Simulation summary

RbNaMgO2 (C2/c, #15) was studied in HLE16, where its mean electronic relative permittivity equals 2.447 and its long-wavelength refractive index (mean over directions) equals 1.564. Within DFT-PBEsol, Ca2Al2O5 (Ima2) is found to have a volume of 11 Å³ per atom. Within SOGGA, a BaMnRhP2(100) slab (I-4m2, #119) (7.8-Å-thick slab) is found to have a density of states within about 0.2 eV of the Fermi level of 0.575 states/eV per atom, a spin polarisation near the Fermi level of -40.05 % and a largest spin moment on one atom of 2.882 μB. The (110) surface of RbSb2Se4 (P-1) (10.6 Å film) was studied in DFT-HSE06, where its computed band gap equals 2.1 eV.